DFT results

[r²SCAN+rVV10] amorphous SiO2 surface bearing 4.1 OH groups per nm², reaction O-H* + Hf(NEtMe)4 → O-Hf(NEtMe)3* + HNEtMe (Hf(NEtMe)4 = tetrakis(ethylmethylamido)hafnium) at a full inhibitor layer of acetic acid (bound by AcOH + OH* → C2H3O2* + H2O; 3.4 per nm²), 1.45 nm² of surface per supercell (remark: not checked against measurements; from a constrained structure, not a true saddle; one patch of a glass that a learned potential made; the slab has a lower form): E_TS relative to the separated reactants = -0.48 eV, surface reaction barrier starting from the adsorbed state = 0.53 eV
[r²SCAN on r²SCAN+rVV10 geometries] borophosphosilicate glass with three B and two P to 14 Si (modelled as Si28B6P4O75), reaction P=O + H2O → P(OH)-OH of one molecule with one P=O bond, mean over 3 typical bonds (remark: barely checked against measurements; the glass is a bond-switching model; probably about 0.2 eV too low, to judge by coupled cluster on molecules): energy of the activated complex relative to the free gas and the bare glass = 1.06 eV